Within PBE, ordered In<sub>0.125</sub>Ga<sub>0.25</sub>Al<sub>0.625</sub>N (No. 111) is found to have an effective mass of electrons of 0.24 m₀.
Within PBEsol, GaO<sub>3</sub>Sc (No. 161) is found to have an effective mass of electrons of 0.48 m₀.
Within PBEsol, ordered Hg<sub>0.25</sub>Zn<sub>0.75</sub>S (No. 156) (applied [1-100]–[11-20] shear of +2.25%) is found to have an effective mass of electrons of 0.12 m₀.
ordered Hf<sub>0.25</sub>Zr<sub>0.75</sub>O<sub>2</sub> (No. 115) ((001)-plane biaxial strain: -0.8%) was studied in PBEsol, where its effective mass of electrons equals 0.85 m₀.